{"formula": "Cd₂Mg₄S₂Te₃Se", "sg": "Cm", "xc": "HSE06 hybrid DFT", "Cd–neighbour distance averaged over the 4 closest atoms [Å]": 2.743}
{"formula": "Mg₂Cd₂Hg₂S₄TeSe", "sg": "Cm", "case": "2 + 2 superlattice", "xc": "HSE06 hybrid DFT", "Cd–neighbour distance averaged over the 4 closest atoms [Å]": 2.610, "Hg–neighbour distance averaged over the 4 closest atoms [Å]": 2.621}